When a neutral K vacancy (8-fold site) in K2NaBP2 [C2/m] (36-atom cell) is calculated with r²SCAN+rVV10 (remark: doubtful), the total spin moment m_s of the cell is 0.255 Bohr magnetons and the maximum spin magnetic moment on a single atom is 0.028 Bohr magnetons.
We ran HSE06 hybrid DFT on the (001) surface of GdVO4 [I41/a] (8.5 Å film) and found that its E_vac − E_VBM is 8.2 eV.